{"compound": "wurtzite aluminum nitride", "space_group": "P6_3mc, No. 186", "system": "zinc–zirconium complex (ZnAl–ZrAl), charge +1, spin 1/2, about Cs symmetry, nucleus: N with 4 Al at 1.89 Å, 2.92 Å from the atom with the most spin, mean of 2 alike", "method": "DD-PBE0 on HSE06 geometries", "a_iso(¹⁴N) [MHz]": 2.56, "¹⁴N anisotropic hyperfine constant b (A∥ = a + 2b) [MHz]": 2.60, "C_Q(¹⁴N) [MHz]": 0.29, "spin-up minus spin-down electron count in the atom's Voronoi cell [electrons]": 0.046}